Calculated properties

A15 V3Ga in Pm-3n, -3% biaxial strain in the (001) plane
functional: DFT-r2SCAN
lowest zone-center optical phonon frequency (negative if imaginary): 56.01 cm^-1

Mg6LaSc in P4/mmm
functional: TPSS
ΔE_f: -0.07 eV per atom

YInW2O8 in P-3m1
functional: DFT-PBEsol
stiffness matrix element C13: 19.07 GPa
stiffness matrix element C33: 36.99 GPa
stiffness matrix element C44: 8.02 GPa
polycrystalline Poisson's ratio ν (Hill average): 0.340
polycrystalline longitudinal sound velocity: 3.125 km/s
polycrystalline shear wave velocity: 1.537 km/s

Hf2Mn3Fe in R-3m, +2% uniaxial strain along [0001]
functional: HSEsol
density of states within about 0.2 eV of the Fermi energy: 0.287 states/eV per atom
DOS spin polarization near E_F: 55.18 %
highest spin magnetic moment among all atomic sites: 3.761 μ_B

β-Zn₂P₂O₇
functional: PET-OMat-S (machine-learned potential)
lowest zone-center optical phonon frequency (negative if imaginary): 51.31 cm^-1

Ga7P5As2 in R3m, on the lattice of Al7P5As2
functional: DD-r²SCANH
calculated band gap E_g: 1.98 eV

Co₃Cd₂B₂ (cobalt cadmium boride) in Cmmm
functional: r²SCAN+rVV10
net magnetic moment μ: 0.57 μ_B/atom

Al₂SiSe in I4̄2d
functional: PET-OMAD-S (machine-learned potential)
ΔE_f: -0.26 eV per atom